{"compound": "BaBiBrCa", "space_group": "R-3m, rhombohedral", "method": "DFT-r2SCAN", "softest optical mode frequency at q = 0 (negative if unstable) [1/cm]": 39.68, "average lattice thermal conductivity at 300 K [W m-1 K-1]": 1.586, "in-plane (⊥ c) lattice thermal conductivity at 300 K [W m-1 K-1]": 1.533, "κL along the c axis at 300 K [W m-1 K-1]": 1.693, "average κL at 300 K (isotopically pure) [W m-1 K-1]": 1.592}
{"compound": "AgNaSn2Br6", "space_group": "R3", "system": "on the lattice of AgNaSn2Cl6", "method": "DFT-HSE06", "softest optical mode frequency at q = 0 (negative if unstable) [1/cm]": 29.79}